Simulation summary

We ran r²SCAN + SOC on the strontium palladium arsenide SrPd₂As₂ (I4/mmm, No. 139) (DFT-r2SCAN optimised crystal structure) and found that its product of bulk resistivity and electron mean free path for current along a, with constant mean free path is 17.7 ×10⁻¹⁶ Ω m², its ρ₀λ product along c (constant mean free path approximation) is 11.3 ×10⁻¹⁶ Ω m² and its ρ·λ (constant-MFP model, with ρ taken as 3/Tr σ) is 14.9 ×10⁻¹⁶ Ω m². When MoCo2B4 (Immm) (r2SCAN structure, axes a < b < c) is calculated with DFT-HSE06, the product of bulk resistivity and electron mean free path for current along a, with constant mean free path is 14.1 ×10⁻¹⁶ Ω m², the (ρ₀λ)_b, constant mean free path is 10.9 ×10⁻¹⁶ Ω m², the ρ₀λ product along c (constant mean free path approximation) is 24.2 ×10⁻¹⁶ Ω m² and the ρ·λ (constant-MFP model, with ρ taken as 3/Tr σ) is 14.7 ×10⁻¹⁶ Ω m².